DFT results

According to harmonic transition-state theory on rev-vdW-DF2, the splitting of adsorbed SiBrCl2 into adsorbed SiCl2 and one bromine adatom on the silicon-terminated (210) face of TiSi (axis lengths b < c < a) (remark: this method missed its lab check on barriers) has a log10 of the forward rate constant in s⁻¹ at 200 °C of 11.9, a log10 of the forward rate constant in s⁻¹ at 300 °C of 12.0, a log10 of the forward rate constant in s⁻¹ at 400 °C of 12.1 and a common logarithm of the rate constant of the back reaction in s⁻¹ per site, at 300 °C and unit coverages of 10.8.
According to harmonic transition-state theory on rev-vdW-DF2, HCOOH* → COOH* + H* on EtCp-precovered Ru(0001) (1.3 EtCp/nm²) (slab area 1.59 × 10⁻¹⁴ cm² per cell) (remark: this method missed its lab check on clean surfaces' barriers) has a log10 of the forward rate constant in s⁻¹ at 200 °C of 11.6, a log10 of the forward rate constant in s⁻¹ at 300 °C of 11.7, a log10 of the forward rate constant in s⁻¹ at 400 °C of 11.8 and a common logarithm of the rate constant of the back reaction in s⁻¹ per site, at 300 °C and unit coverages of 3.5.
According to harmonic transition-state theory on rev-vdW-DF2, Mo(CO)6(a) → Mo(CO)5(a) + CO(a) at the Si-terminated MoSi2(112) surface, tetragonal polymorph (remark: this method missed its lab check on barriers) has a log10 of the forward rate constant in s⁻¹ at 200 °C of 5.1, a log10 of the forward rate constant in s⁻¹ at 300 °C of 6.4, a log10 of the forward rate constant in s⁻¹ at 400 °C of 7.3, a common logarithm of the rate constant of the back reaction in s⁻¹ per site, at 300 °C and unit coverages of 1.3 and a log10 of the reaction probability per gas-surface collision at 300 °C of -7.5.
According to harmonic transition-state theory on r2SCAN+rVV10//rev-vdW-DF2, the step TiBr4* + H* → TiBr3* + HBr* on the Al-terminated γ-TiAl(110) surface (remark: the same calculation in rev-vdW-DF2 missed its lab check on barriers; only an estimate, as no saddle converged; the slab's lower magnetic state isn't used) has a log₁₀(k1/s⁻¹), forward step, per site with θ = 1 for each adsorbed reactant, T = 200 °C of -8.8, a log₁₀(k1/s⁻¹), forward step, per site with θ = 1 for each adsorbed reactant, T = 300 °C of -4.7 and a log₁₀(k1/s⁻¹), forward step, per site with θ = 1 for each adsorbed reactant, T = 400 °C of -1.8.